Simulation summary

compound, symmetry, functional, result
BaIr2Al5, Immm, DFT (r2SCAN), ρλ product along the least favorable axis 31.5 ×10⁻¹⁶ Ω m²
Sc3MnRh4, P4/mmm, DFT (r2SCAN), ρλ product along the least favorable axis 21.2 ×10⁻¹⁶ Ω m²; transport spin polarization P_t 3 %
AuBiSb, C2, r2SCAN+rVV10, ρλ product along the least favorable axis 101 ×10⁻¹⁶ Ω m²
NaCu2MnBr6, C2/c, r2SCAN+U+rVV10, ρλ product along the least favorable axis 144 ×10⁻¹⁶ Ω m²; transport spin polarization P_t 100 %